Computed values

crystal & space group & system & measured & method & remark & result \\
\hline
Sn$_{2}$ZrS$_{6}$ & - & isolated sheet, same cell size and shape as Sn$_{2}$GeS$_{6}$ & - & HSE06 hybrid DFT & - & E$_{vac}$ − E$_{CBM}$ 5.5 eV \\
corundum-type Ga$_{2}$O$_{3}$ & - & - & Ga2O3 (C2/m): formation enthalpy = -1083.5 kJ/mol (298 K) & r2SCAN meta-GGA & doubtful: it includes the strain energy of another functional's geometry & formation energy per atom -2.1 eV/atom \\
BaYbPI & R3m & - & - & DFT (PBE) & - & V/N 35 Å³ per atom \\
Ba$_{2}$LaCu$_{2}$NbO$_{8}$ & P4/mmm, no. 123 & - & - & r2SCAN meta-GGA & - & ρ$_{calc}$ 6.657 g/cm³; average nearest-neighbor distance ⟨d$_{NN}$⟩ 2.145 Å; a-axis lattice constant 3.976 Å; lattice parameter c 12.01 Å; average of the 6 shortest interatomic distances from the Nb site 1.979 Å \\
MnFeCo$_{3}$Pt$_{3}$ & P4mm, no. 99 & - & - & DFT (PBEsol) & - & density of states within about 0.2 eV of the Fermi energy 1.018 states/eV per atom; spin polarization ratio near the Fermi energy -36.66 %; largest atomic spin magnetic moment 3.345 Bohr magnetons \\
pyrochlore Bi$_{2}$Sn$_{2}$O$_{7}$ & - & - & - & r2SCAN+D3(BJ)-ATM & - & V/N 14 Å³ per atom \\
MgNi6Ge6 & P6/mmm & - & - & DFT (PBE) & - & V/N 14 Å³ per atom \\
beta-quartz SiO$_{2}$ & - & (0001) in-plane biaxial strain of -0.8% & - & non-SCC DFTB (tight binding) & - & lowest optical phonon frequency at Γ (imaginary shown as negative) -60.67 cm⁻¹ \\
Cd$_{2}$SeTe & R3m, no. 160 & (0001) plane strained biaxially by +3%, remaining dimensions unchanged & - & Stillinger-Weber (force field) & - & lowest optical phonon frequency at Γ (imaginary shown as negative) 61.48 cm⁻¹ \\
HfGe$_{2}$SiO$_{8}$ & P3, no. 143 & (0001) plane strained biaxially by +2.4%, remaining dimensions unchanged & - & DFT (PBE) & - & CBM effective mass 0.73 m_0 \\
Ti$_{2}$NbN$_{3}$ & I4/mmm, no. 139 & (001) in-plane biaxial strain of +0.75% & - & DFT-LDA & - & V/N 10 Å³ per atom \\
ZrTiSe$_{2}$Te$_{2}$ & - & isolated sheet, strained +0.75% along both in-plane axes & - & DFT (PBE) & - & lowest optical phonon frequency at Γ (imaginary shown as negative) 48.50 cm⁻¹ \\